| Compound | Symmetry | System | Functional | Remark | Result |
|---|---|---|---|---|---|
| Al3Sc | #221 | vacancy-mediated Bi diffusion, on Al's site, paired with a vacancy of Al | r²SCAN | - | net atomic charge of Bi from Bader analysis, lowest-energy state -1.23 e; magnetic moment of the bismuth atom in the minimum-energy configuration 0 μ_B; ΔV_rel (ground state) 10.5 Å3; d_min(Bi-Sc) in the lowest-energy configuration 2.88 angstrom; d_min(Bi-Al) in the lowest-energy configuration 2.94 angstrom |
| Ti2CN | #141 | Bi_C defect, an ordered alloy | r²SCAN | - | Bi Bader charge -0.63 e; local magnetic moment on Bi 0 μ_B; Ω_rel 23.5 Å3; shortest Bi-Ti interatomic distance 2.44 angstrom; shortest Bi-N interatomic distance 3.06 angstrom; shortest Bi-C interatomic distance 3.06 angstrom |
| Cu | #225 | decohesion at a (111) layer of bismuth atoms substituting for copper, 2.01 Bi per nm² or 1 per 9 primitive cells of the plane, neutral cell, cut between atomic planes 2.06 Å apart, with Bi in the crystal before cleaving | r²SCAN | - | Bi Bader charge 0.14 e; shortest Bi-Cu interatomic distance 2.614 angstrom; dilation normal to the plane of the sheet 0.19 angstrom |
| added Bi atom in a-W39Si23N38 | - | relaxed from the largest voids, mean over sites | r²SCAN | a learned potential made the glass | atoms-in-molecules (AIM) charge on Bi at the saddle of the easiest diffusion jump 0.73 e; volume enclosed by the zero-flux surfaces around Bi at the lowest-barrier hop's saddle point 21.4 Å3; magnetic moment of Bi at the easiest hop's saddle 0 μ_B; nearest-neighbour distance of Bi at the saddle point of the lowest-barrier hop 2.33 angstrom |